Calculated properties

Crystal, Space group, Theory, Remark, Result
IrCoSi, P4/nmm, mBEEF, -, density of states within about 0.2 eV of the Fermi level 0.869 states/eV per atom
IrVSi, P-62m, PBEsol, -, density of states within about 0.2 eV of the Fermi level 0.952 states/eV per atom; spin polarisation near the Fermi level 31.32 %; largest spin moment on one atom 0.921 μB
FeRuSc2O6, P4/mmm, MS2, "doubtful: the run may have ended in a false, metastable or unconverged electronic or spin state", density of states within about 0.2 eV of the Fermi level 0.549 states/eV per atom; spin polarisation near the Fermi level -94.20 %; largest spin moment on one atom 1.066 μB
GdC2, C2/c, HSE06, -, density of states within about 0.2 eV of the Fermi level 0.222 states/eV per atom; spin polarisation near the Fermi level -1.88 %; largest spin moment on one atom 6.981 μB